DFT results

With r²SCAN, we obtain for Zr₅CoZn₄ (space group P4/mmm, no. 123) a zz component of the Co electric-field-gradient tensor in its principal axis system of -2.00 ×10²¹ V/m², an electric field gradient asymmetry η at the cobalt nucleus of 0.00, a magnitude of the Co quadrupole coupling constant of 20.3 MHz and a highest-frequency Co NQR line of 4.36 MHz. With r²SCAN, we obtain for Y₂AgC (space group R3̄m, no. 166) an Y magnetic moment of 0.09 μ_B, an Ag magnetic moment of 0.07 μ_B and a C magnetic moment of -0.05 μ_B. Calculations on C₁₀H₅BrCl₂N₂ (space group P2₁, no. 4) with r²SCAN with spin–orbit coupling yield a hole-band spin splitting of 5 meV, a valence-band spin-splitting coefficient α of 0.05 eV Å and a magnitude of the conduction-band spin splitting of 0.00 meV. Calculations on Bi₆O₅F₈ (space group P1, no. 1) with r²SCAN shifted to the HSE06 gap with spin–orbit coupling yield a principal refractive index at 589 nm approximately along b* of 2.14, a n(589 nm) at 21° from the a axis of 2.22 and a principal refractive index at 589 nm (axis inclined 22° to c) of 2.24.